DFT-r2SCAN gives a neutral Al-site vacancy in AlLiO2 in P63mc, hexagonal a vacancy-induced change in total magnetic moment of 3 μB. DFT-r2SCAN predicts that a neutral O-site vacancy in Ta9O25As in I-4, tetragonal has a vacancy-induced change in total magnetic moment of 0.00 μB. r2SCAN+U predicts that a neutral O vacancy in Ba2MnTeO6 in Fm-3m has a vacancy-induced change in total magnetic moment of 0.00 μB. DFT-r2SCAN predicts that a neutral Zn-site vacancy in ZnK2O2 in Ibam, orthorhombic has a vacancy-induced change in total magnetic moment of 1.99 μB. DFT-r2SCAN predicts that a neutral O-site vacancy in NbMnSr2O6 in I4/m, tetragonal has a vacancy-induced change in total magnetic moment of 0.24 μB. DFT-r2SCAN gives a neutral Se-site vacancy in CuNaSe in P4/nmm, tetragonal a vacancy-induced change in total magnetic moment of 0.00 μB. DFT (LDA) gives a neutral O-site vacancy in Ac8As8O25 in P1, triclinic a vacancy-induced change in total magnetic moment of 0.00 μB. DFT-r2SCAN gives a neutral Cd-site vacancy in BeCdK4O4 in I222, orthorhombic a vacancy-induced change in total magnetic moment of 2 μB.